Computed values

Formula  Case  Method  Remark  Hydrogen binding energy with respect to interstitial H 5.0 Å into amorphous InGaZnO4 (positive = bound), Fermi level at the valence-band maximum of amorphous InGaZnO4 [eV]  Eb (positive if bound) vs. interstitial H 5.0 Å into amorphous InGaZnO4, EF at mid-gap of amorphous InGaZnO4 [eV]  Binding energy relative to interstitial H 5.0 Å into amorphous InGaZnO4, bound positive, Fermi level at the amorphous InGaZnO4 conduction band edge [eV]
H-decorated O vacancy near the interface of amorphous SiO2 on amorphous InGaZnO4 (interface model 2)  within non-crystalline InGaZnO4, 6.6 Å from interface no. 1  HSE06  one site in one model; the defect moves or rebonds away from this site; a lower structure may be missing; the passivant doesn't stay bonded at the defect; an unsure charge correction; its depth differs with its charge; not checked against measurements  0.02  0.02  0.02